First-principles data

HISS gives the H–Nb complex (H_i–Nb_Hf) in m-HfO2 (net spin 0 μB at charge +2 and 1 μB at charge +1, in a metastable form at charge +1) (remark: the pair isn't bound at some charges; such values missed their lab check) a Franck–Condon relaxation energy in charge state +2 after a vertical transition from charge state +1 of 1.00 eV, a Huang–Rhys factor for lattice relaxation after the charge-state change +1 → +2, evaluated in charge state +2 of 15, an effective vibrational quantum ħΩ at charge +2 along the generalized coordinate Q between charge states +2 and +1 of 60 meV, a Franck–Condon relaxation energy in charge state +1 after a vertical transition from charge state +2 of 1.01 eV, a Huang–Rhys factor for lattice relaxation after the charge-state change +2 → +1, evaluated in charge state +1 of 16 and an effective vibrational quantum ħΩ at charge +1 along the generalized coordinate Q between charge states +2 and +1 of 59 meV.
r²SCAN predicts that Pt replacing Zn in ZnO (zinc oxide) (in its lowest form at each charge) (remark: the spin is unsure; not checked against measurements) has a transition level ε(+1/0) measured from the VBM of 0.96 eV, a pressure derivative of the (+1/0) level position above the valence-band maximum of -6 meV/GPa and a linear pressure coefficient of E_CBM − ε(+1/0) of 16 meV/GPa.
HSE06 ΔSCF predicts that an O atom (bonded to 1 Ga at 1.88 Å and 3 Zn at 2.02 to 2.17 Å; 5.0 Å from the defect's centre; 5.8 Å into the amorphous InGaZn4O7 from the other interface) at an O vacancy (charge 0; 5.5 Å into the amorphous InGaZn4O7 from the interface) in a stack of amorphous HfO2/amorphous InGaZn4O7 heterostructure (remark: atoms' shifts narrowly missed their lab check; one small model of the interface) has a ΔEB(O 1s) relative to the same atom in the defect-free system of 0.27 eV.
r²SCAN gives Ar bound to the Hf vacancy in HfN (hafnium nitride) in No. 225 (Ar next to 6 N and 12 Hf) a d_min(Ar-N) of 2.50 Å, a d_min(Ar-Hf) of 3.15 Å and a distance from Ar to the nearest ideal Hf lattice site (vacant) of 0.00 Å.
PBE0-D3(BJ)//ωB97X-D3(BJ) gives the addition reaction WOCl4 + HCOOH → W(HCOO)(OH)Cl4 in the gas phase (remark: not checked against measurements) a ΔrH(298 K) of 30.2 kJ mol⁻¹.
HISS gives missing O atom with 2 H atoms added, near the boundary of amorphous SiO2 on amorphous InGaZnO4 (5.6 Å into the amorphous SiO2 from interface 2) (remark: one site in one model; the passivant doesn't stay bonded at the defect; includes a wider rearrangement of the stack; an unsure charge correction; its depth differs with its charge; not checked against measurements) an energy required to remove 2 H as free atoms, with EF at the VBM of amorphous InGaZnO4 of 12.16 eV and an energy required to remove 2 H as free atoms, with EF at the mid-gap of amorphous InGaZnO4 of 8.61 eV.
r²SCAN predicts that an O atom (bonded to 2 Ga and 1 Zn; 3.52 Å from the defect) at an O vacancy (charge +2; the missing O was bonded to 4 Zn; nearest metals Zn at 2.3 Å, Zn at 2.5 Å, Zn at 2.7 Å, Zn at 2.7 Å and Ga at 3.3 Å) in amorphous gallium-zinc oxide (1:1 Ga:Zn) (remark: such values missed their lab check; a learned potential made the glass) has a C_Q (e²qQ/h) of ¹⁷O of 5.26 MHz and a quadrupolar asymmetry parameter ηQ of 0.09.
r²SCAN predicts that an O atom (bonded to 1 In and 2 Ga; 3.89 Å from the defect) at an O vacancy (charge +2; the missing O was bonded to 1 In and 2 Ga; nearest metals Ga at 2.3 Å, Ga at 2.4 Å, In at 2.6 Å, Zn at 2.8 Å and Ga at 3.1 Å) in In-Ga-Zn oxide (amorphous, 2:3:1 metal atomic ratio) (remark: not checked against measurements; a learned potential made the glass; includes a lasting rearrangement of the glass; without the cell's charged background, about 0.2 eV higher per unit of positive charge; with the core hole its sign may differ) has an initial-state oxygen 1s core-electron binding energy minus its mean value in the film without defects of 0.02 eV and a defect-induced initial-state shift in the O 1s binding energy of the same atom of 0.30 eV.
HSE06-D3(BJ) on r²SCAN+rVV10 geometries gives one Br atom on free-standing single-layer 1H-MoS2 with an opposite-face S divacancy of minimal separation (remark: barely checked against measurements) an energy required to remove the atom from its most stable site to the free-atom state of 3.70 eV, a deepest-site energy with respect to half a Br2 molecule of -2.55 eV and a change in adsorption energy from the pristine sheet to the deepest site, negative if more strongly bound of -2.97 eV.
ωB97M-V/C-PCM//B3LYP-D4 gives the aqueous etching reaction in which HF acts with H3PO4 to split the Si–N bond of Si(NH2)3-N(SiH3)2 (a model cluster for Si3N4) (3 further explicit waters, etchant at 1 mol/L, its parts already together, associative path) (remark: this method missed its lab check) a Gibbs energy of the eighth transition state relative to the separated reactants (Si-F forms, 25 °C) of -22.6 kJ/mol, a Gibbs energy of the eighth intermediate relative to the separated reactants (adduct, 25 °C) of -118.4 kJ/mol, a Gibbs energy of the ninth transition state relative to the separated reactants (H transfer, 25 °C) of -57.0 kJ/mol, a Gibbs energy of the ninth intermediate relative to the separated reactants (adduct, 25 °C) of -58.7 kJ/mol and a Gibbs energy of the tenth transition state relative to the separated reactants (Si-N breaks, 25 °C) of -45.7 kJ/mol.
r²SCAN+rVV10 gives SiMe3Cl adsorbed on InP(100)-(2×2), ending in P dimers with one H each (coverage 0.72 per nm², intact) a Q_Bader(adsorbate), net of -0.02 e and an adsorption-induced vacuum level shift of -0.55 eV.
transition-state theory on CCSD(T)//PBE0-D3(BJ) with Lindemann falloff predicts that the gas-phase reaction Nb((CH3)3CN)(N(CH3)2)3 → Nb((CH3)3CN)(CH3NCH2)(N(CH3)2) + HN(CH3)2 (remark: the same calculation in ωB97M-V missed its lab check on main-group rates; the saddle lies below the separated products) has a log10 of the upper-bound rate coefficient in s⁻¹ (300 °C, 100 Pa N2 buffer gas) of -1.8.
r²SCAN+rVV10 on rescaled rev-vdW-DF2 geometries gives outward F diffusion at the mixed Si/Ti-terminated (131) surface of C54-TiSi2 (axes a < b < c, the most weakly bound atom of an adsorbed layer of 9.5 F atoms/nm² (7 per cell), with the others left on the surface, from its most stable site 2.15 to 4.3 Å deep to that up to 2.15 Å deep) (remark: not checked against measurements; metastable, as a structure with a displaced host atom lies lower; the saddle leads to a state with a displaced host atom; not the effective barrier, as the route passes a lower minimum that would trap the atom) an energy of the saddle point relative to the starting site, without zero-point energy of 0.92 eV.
rev-vdW-DF2 gives surface-bound HF on aluminum-terminated Ni2Al3(10-11) (remark: this method missed its lab check on binding energies) a ΔG of adsorption at 200 °C and a pressure of 10 Pa, harmonic adsorbate model of 0.60 eV, a ΔG of adsorption at 300 °C and a pressure of 10 Pa, harmonic adsorbate model of 0.80 eV and a ΔG of adsorption at 400 °C and a pressure of 10 Pa, harmonic adsorbate model of 1.00 eV.
PBEsol on r²SCAN geometries predicts that P on Ta's site in amorphous Ni50Ta50 (mean over sites) (remark: the same calculation in r2SCAN missed its lab check; a learned potential made the glass; only 1 site gave a value; sites were chosen for an easy hop of the host's atom) has a difference in vacancy-mediated diffusion activation energy from Ta self-diffusion, taken as barrier difference less vacancy binding energy of 0.73 eV.
HISS gives N substituting for O near the a-Al2O3/a-In3GaZn2O8 interface (2.4 Å into the amorphous In3GaZn2O8 from interface 1, at a site bonded to 2 Ga + 1 Zn) (remark: one site in one model; includes a wider rearrangement of the stack; not converged with the cell's size; its depth differs with its charge; the same calculation in HSE06 missed its lab check) a U_eff (q = +4) of 0.15 eV.
RPBE on r²SCAN+rVV10 geometries gives a ferroelectric Pca2_1 HfO2(001) film sandwiched between Cu(111) electrodes under short-circuit conditions (8 cation planes thick, fcc Cu strained to fit the film, abrupt single-domain model, polarization counted from cubic fluorite) (remark: the same calculation in HSE06 missed its lab check; the electrode is strained by up to 5.3%) a hole Schottky barrier height with polarization pointing toward the interface of 1.79 eV.
ωB97M-V//r²SCAN+rVV10 predicts that the ligand transfer F* + SiCl4 → Cl* + SiFCl3, which hands Cl to a top Zr atom (originally bonded to 5 F and 3 O; already with 2 Cl in place of as many F) on fluorinated m-ZrO2(-111), F areal density 18.0 × 10¹⁴ cm⁻² (1.33 nm² cell) (remark: not checked against measurements; the starting surface has a lower form; the surface is metastable, as it has a lower form) has an energy of adsorption before the reaction step (negative if bound) of -0.54 eV, a reaction energy ΔE = E(separated products) − E(separated reactants) of 0.25 eV, an E(adsorbed products) − E(separated reactants) of -0.15 eV and a product desorption energy of 0.40 eV.
LAK with a full core hole on r²SCAN geometries gives an O atom (neighbours Zn at 1.89 Å (which has 4 O), Zn at 1.90 Å (4 O), Zn at 1.99 Å (4 O), Zn at 2.10 Å (5 O)) in InGaZnO4 (amorphous, quench rate = 270 K/ps) (defect-free, quenched sample 6, 1 eV broadening, energy scale calibrated to ZnO's measured peak) (remark: not checked against measurements; a learned potential made the glass) an O K-edge XAS peak cross-section (1st of 3 peaks) of 0.69 Mb, a σ_peak (O K-edge, 2nd of 3 peaks) of 1.05 Mb and an O K-edge XANES intensity at the top of peak 3 of 3 (as a cross section) of 0.50 Mb.
ωB97X-D3(BJ) gives the pre-reaction complex of the gas-phase protolysis PtClF(CO)2 + HF → PtF2(CO)2 + HCl (singlet) a S_rel (298 K, 1 bar, separated reactants as zero) of -123.3 J/(mol K) and a q_Hirshfeld (first reactant fragment) of 0.13 e.
RPBE predicts that diffusion of the pair of substitutional P and a vacancy on Si sites along the (211) twin boundary in C11b WSi2 (remark: not checked against measurements) has an E_seg relative to the same defect in bulk WSi2 (negative = bound) of -0.53 eV.
r²SCAN-D4//ωB97X-D3(BJ) gives the gas-phase oxidative addition CuCl + HBr → CuHBrCl (remark: the same calculation in ωB97M-V missed its lab check on activation energies) a TS enthalpy relative to isolated reactants (triplet surface, T = 298 K) of 163.8 kJ mol⁻¹.
r²SCAN molecular dynamics predicts that the recoil ejection of Mg from the surface of MgO(100), initially bare, with O swapped for 2 Cl at 2.8 nm⁻² (kick along the outward normal to the Mg atom, which has 1 Mg-O and 3 Mg-Cl bonds to the surface and lies 0.40 Å below the highest atom, 1.41 nm² cell at 0 K, one trajectory after a recoil of 11.14 eV) has a potential energy change at 5.77 fs of 0.40 eV, a potential energy change at 11.7 fs of 1.16 eV, a potential energy change at 16.88 fs of 2.21 eV, a potential energy change at 23.71 fs of 3.94 eV, a potential energy change at 31.72 fs of 5.80 eV and a potential energy change at 39.74 fs of 7.00 eV.
HSE gives an O vacancy near the interface of monoclinic ZrO2(001) on amorphous SiO2 (0.8 Å into the monoclinic ZrO2 from interface 2, at a site bonded to 2 Zr) (remark: one site in one model; this method missed its lab check) a U_eff (q = +1) of 0.60 eV and a U_eff (q = 0) of 0.69 eV.
GGA-PBEsol gives Sb_5 cluster on the clean TiC(100) surface (lowest form found, unreacted with the surface) (remark: the same calculation in r2SCAN+rVV10 missed its lab check) an Eb = [n E_adatom/slab − E_cluster/slab − (n − 1) E_slab]/n of 0.53 eV, an energy required to detach a single atom from the cluster onto the bare surface as an isolated adatom of 0.37 eV, a per-atom atomization energy of the supported cluster, to free atoms and the bare surface of 3.56 eV and an energy required to break up into separate 3- and 2-atom clusters on the surface of 0.11 eV.
G0W0@ωB97X-D3(BJ)//ωB97X-D3(BJ) predicts that gaseous AsO2Cl (name: chlorodioxoarsenic) has a binding energy of occupied level 1 counted down from the HOMO, degenerate levels counted once of 12.3 eV, a binding energy of occupied level 2 counted down from the HOMO, degenerate levels counted once of 12.7 eV, a binding energy of occupied level 3 counted down from the HOMO, degenerate levels counted once of 13.3 eV, a binding energy of occupied level 4 counted down from the HOMO, degenerate levels counted once of 13.6 eV, a binding energy of occupied level 5 counted down from the HOMO, degenerate levels counted once of 15.0 eV and a binding energy of occupied level 6 counted down from the HOMO, degenerate levels counted once of 15.1 eV.
r²SCAN+rVV10 predicts that a surface O atom (bonded to Si, and to In of the adsorbate; accepting an H bond from O; 0.4 Å below the adsorbate-free surface's top heavy atom) beside the adsorbed product of the step O-InEt2* + O3 → O-InEt(OOOEt)* (earlier: InEt3 binds at O-H and loses Et as C2H6) on silanol-terminated SiO2 (α-cristobalite, (101) face) with 4.9 single ≡Si–OH sites per nm² (coverage 0.61 per nm²) (remark: the product may have lower forms) has an oxygen–silicon bond length of 1.60 Å, a bond length between surface O and adsorbate In of 2.06 Å and a H-to-acceptor distance in the hydrogen bond received from oxygen of 2.16 Å.
transition-state theory on RPBE with r²SCAN+rVV10's prefactor gives a single Mo adatom at an A step (with a square microfacet) of Au(111) (remark: the same calculation in r2SCAN+rVV10 missed its lab check on barriers; the adatom is metastable, as it's lower once it enters or rearranges the surface) a per-path rate constant for adatom hopping on the terrace at 25 °C of 1.8e+10 s⁻¹ and a per-path rate constant for adatom hopping on the terrace at 100 °C of 4.2e+10 s⁻¹.
PBE0-D3(BJ)//ωB97X-D3(BJ) gives the gas-phase dissociative ionization e⁻ + Hf(OMe)4(thf) → Hf(OMe)4⁺ + THF + 2 e⁻ (thf: tetrahydrofuran) (remark: not checked against measurements) an Eth (thermochemical, 0 K) of 9.41 eV.
ωB97X-D3(BJ) predicts that gaseous V(NtBu)I3⁻ (doublet, anion of: (tert-butylimido)triiodovanadium) has a ZPE of 3.521 eV.
r²SCAN ΔSCF on r²SCAN+rVV10 geometries gives an Ir atom (bonded to 6 O) of intact adsorbed Ir(acac)3 on clean (111) surface of iridium (coverage 0.63 per nm²) (remark: its lab check passed, but had no case like this; less sure for a transition metal in a compound) an Ir 4f7/2 core-level binding energy (CLBE, Fermi-level reference, aligned to one measured peak) of 61.76 eV, an Ir 4f7/2 chemical shift referenced to the substrate's own Ir 4f7/2 line of 0.95 eV, an Ir 4f7/2 CLS in the initial-state approximation, relative to the substrate peak of -0.15 eV and an Ir 4f7/2 final-state shift vs. the substrate line of 1.10 eV.
HSE06 ΔSCF on r²SCAN geometries predicts that the Si–Si complex (Si_Ga–Si_As) in GaAs (gallium arsenide) (charge 0, atom: As with 1 Si at 2.40 Å and 3 Ga at 2.48 to 2.49 Å, 2.4 Å from the defect) (remark: such values missed their lab check; one k-point can split like atoms by about 0.3 eV) has a ΔEB(As 3d) relative to the perfect crystal of 0.32 eV.